First-principles data

TaCs2I2Cl4 (space group I4/mmm, tetragonal); r2SCAN+rVV10 shifted to the HSE06 gap; calculated blueshift of the absorption onset from the bandgap: 0.54 eV; lowest photon energy with direct absorption coefficient α_dir ≥ 10 μm⁻¹: 1.56 eV; direct-transition absorption coefficient α(589 nm): 0.00 per μm; ideal solar cell efficiency for a 0.5 μm thick absorber with direct absorption only: 7.0 %
AcGeRuO6 (space group P-31c); r2SCAN shifted to the HSE06 gap; calculated blueshift of the absorption onset from the bandgap: 0.16 eV; lowest photon energy with direct absorption coefficient α_dir ≥ 10 μm⁻¹: 3.21 eV; direct-transition absorption coefficient α(589 nm): 0.00 per μm; ideal solar cell efficiency for a 0.5 μm thick absorber with direct absorption only: 8.3 %
NpSr2Rb2S6 (space group C2/m, monoclinic); r2SCAN+rVV10 shifted to the HSE06 gap; calculated blueshift of the absorption onset from the bandgap: 0.15 eV; lowest photon energy with direct absorption coefficient α_dir ≥ 10 μm⁻¹: 2.07 eV; direct-transition absorption coefficient α(589 nm): 13 per μm; ideal solar cell efficiency for a 0.5 μm thick absorber with direct absorption only: 23.5 %
PdAg3Br7 (space group Cm, monoclinic); r2SCAN+rVV10 shifted to the HSE06 gap; calculated blueshift of the absorption onset from the bandgap: 0.31 eV; lowest photon energy with direct absorption coefficient α_dir ≥ 10 μm⁻¹: 1.36 eV; direct-transition absorption coefficient α(589 nm): 29 per μm; ideal solar cell efficiency for a 0.5 μm thick absorber with direct absorption only: 20.9 %
AcMgON (space group Pca21); r2SCAN shifted to the HSE06 gap; calculated blueshift of the absorption onset from the bandgap: 0.27 eV; lowest photon energy with direct absorption coefficient α_dir ≥ 10 μm⁻¹: 3.51 eV; direct-transition absorption coefficient α(589 nm): 0.00 per μm; ideal solar cell efficiency for a 0.5 μm thick absorber with direct absorption only: 13.5 %
HfZnSr2S5 (space group Cmc21, orthorhombic); r2SCAN shifted to the HSE06 gap; calculated blueshift of the absorption onset from the bandgap: 0.50 eV; lowest photon energy with direct absorption coefficient α_dir ≥ 10 μm⁻¹: 3.78 eV; direct-transition absorption coefficient α(589 nm): 0.32 per μm; ideal solar cell efficiency for a 0.5 μm thick absorber with direct absorption only: 11.8 %
FeAc2N3 (space group Immm, orthorhombic); r2SCAN shifted to the HSE06 gap; calculated blueshift of the absorption onset from the bandgap: 0.39 eV; lowest photon energy with direct absorption coefficient α_dir ≥ 10 μm⁻¹: 1.56 eV; direct-transition absorption coefficient α(589 nm): 36 per μm; ideal solar cell efficiency for a 0.5 μm thick absorber with direct absorption only: 15.8 %
In3AgSe5 (space group P1, triclinic); r2SCAN+rVV10 shifted to the HSE06 gap; calculated blueshift of the absorption onset from the bandgap: 0.08 eV; lowest photon energy with direct absorption coefficient α_dir ≥ 10 μm⁻¹: 2.65 eV; direct-transition absorption coefficient α(589 nm): 5.9 per μm; ideal solar cell efficiency for a 0.5 μm thick absorber with direct absorption only: 30.4 %
ordered Hg0.2Cd0.8Se (space group R3m, rhombohedral); r2SCAN+rVV10 shifted to the HSE06 gap; calculated blueshift of the absorption onset from the bandgap: 0.04 eV; lowest photon energy with direct absorption coefficient α_dir ≥ 10 μm⁻¹: 2.50 eV; direct-transition absorption coefficient α(589 nm): 6.8 per μm; ideal solar cell efficiency for a 0.5 μm thick absorber with direct absorption only: 29.7 %
HoErAg2Se4 (space group Cmm2); r2SCAN shifted to the HSE06 gap (remark: 4f levels left out); calculated blueshift of the absorption onset from the bandgap: 0.53 eV; lowest photon energy with direct absorption coefficient α_dir ≥ 10 μm⁻¹: 3.08 eV; direct-transition absorption coefficient α(589 nm): 0.0062 per μm; ideal solar cell efficiency for a 0.5 μm thick absorber with direct absorption only: 11.0 %
CeCaNa2Te4 (space group P2/m, monoclinic); r2SCAN+rVV10 shifted to the HSE06 gap; calculated blueshift of the absorption onset from the bandgap: 0.42 eV; lowest photon energy with direct absorption coefficient α_dir ≥ 10 μm⁻¹: 1.98 eV; direct-transition absorption coefficient α(589 nm): 23 per μm; ideal solar cell efficiency for a 0.5 μm thick absorber with direct absorption only: 21.2 %
ScCeNa2Se4 (space group P2/m, monoclinic); r2SCAN+rVV10 shifted to the HSE06 gap; calculated blueshift of the absorption onset from the bandgap: 0.15 eV; lowest photon energy with direct absorption coefficient α_dir ≥ 10 μm⁻¹: 4.74 eV; direct-transition absorption coefficient α(589 nm): 0.00 per μm; ideal solar cell efficiency for a 0.5 μm thick absorber with direct absorption only: 9.6 %